First-principles data

CsSbS2 in P2_1/c, monoclinic was studied in r2SCAN+rVV10, where its elastic modulus c11 equals 24.2 GPa, its elastic modulus c12 equals 14.4 GPa, its elastic modulus c13 equals 12.8 GPa, its elastic modulus c22 equals 36.9 GPa, its elastic modulus c23 equals 17.1 GPa and its elastic modulus c33 equals 55.3 GPa. Within r2SCAN+rVV10, C8H7CoNO5 in P-1, triclinic is found to have an elastic modulus c11 of 57.8 GPa, an elastic modulus c12 of 30.2 GPa, an elastic modulus c13 of 26.6 GPa, an elastic modulus c22 of 30.5 GPa, an elastic modulus c23 of 25.5 GPa and an elastic modulus c33 of 117 GPa. Within r²SCAN, Ca2TiIr4Ge3 in P-4m2 is found to have an elastic modulus c11 of 203 GPa, an elastic modulus c12 of 117 GPa, an elastic modulus c13 of 112 GPa, an elastic modulus c33 of 232 GPa, an elastic modulus c44 of 50.5 GPa and an elastic modulus c66 of 82.9 GPa. La8PtSn2 in C2/m was studied in r²SCAN, where its elastic modulus c46 equals 3.5 GPa.